Simulation summary

Crystal  Space group  Functional  V/N [Å³ per atom]
Ca36N11Te18F  C2, No. 5  HSEsol  24.4
ScTh3N5  P3m1, No. 156  HSEsol  16.3